DFT results

Task: estimate the DFT-HSE06 result for NpBi₃Cs₃Se₈ [R3̄m].
Answer: computed least direct gap 2.01 eV